DFT results

SeTe₂Y₃ (space group #139), (110) facet, 5.9-Å-thick slab
functional: r2SCAN
work function φ: 3.16 eV

Mg3Y3PtSi2 (space group P-62m), (10-10) surface, 6.2 Å film
functional: LDA
work function φ: 2.75 eV

zirconium nitride (Zr₃N₂) (space group #167), (0001) facet, 10.4-Å-thick slab
functional: LDA
work function φ: 4.67 eV

intermetallic Ti₂Ag₅ (space group #139), (110) facet, 4.1-Å-thick slab
functional: PBEsol
work function φ: 4.25 eV

intermetallic Au₈Ag₃Al₂ (space group #65), (010) facet, 7.5-Å-thick slab
functional: LDA
remark: doubtful: the k-mesh, or the interpolation on it, may be too coarse
work function φ: 4.31 eV

lacunar spinel GaS₈Ti₄, (001) facet, 4.9-Å-thick slab
functional: r2SCAN
work function φ: 4.69 eV

Cr8Rh (space group I4/mmm), (101) surface, 8.1 Å film
functional: OFR2
work function φ: 3.99 eV

intermetallic MgLaPd₂Al (space group #129), (100) facet, 6.4-Å-thick slab
functional: HISS
work function φ: 3.54 eV

intermetallic Ti₃Ru (space group #71), (010) facet, 8.9-Å-thick slab
functional: LDA
work function φ: 4.70 eV

intermetallic NbPd₂ (space group #139), (110) facet, 7.1-Å-thick slab
functional: optB88-vdW
work function φ: 4.86 eV

intermetallic Pt₃Ni₄ (space group #160), (112̄0) facet, 4.0-Å-thick slab
functional: PBEsol
work function φ: 5.00 eV

intermetallic HfPdNi (space group #107), (100) facet, 8.2-Å-thick slab
functional: r2SCAN
work function φ: 3.97 eV

intermetallic W₂Mo₁₃ (space group #2), (010) facet, 12.8-Å-thick slab
functional: HSE06
remark: doubtful: a label or description may not fit the structure that was computed
work function φ: 4.10 eV

intermetallic Pt₆Cu₅Al (space group #65), (010) facet, 11.7-Å-thick slab
functional: LDA
work function φ: 5.41 eV

intermetallic Ti₃In₃Al₂, (101̄0) slab, thickness: approx. 13 Å, indexing: ordered cell, substitution: Ga for outermost Al
functional: SOGGA
work function φ: 3.88 eV

manganese copper germanide (Mn₃Cu₄Ge₂), (101̄0) slab, thickness: approx. 12 Å, indexing: ordered cell, substitution: Ni for outermost Cu
functional: r2SCAN
work function φ: 4.41 eV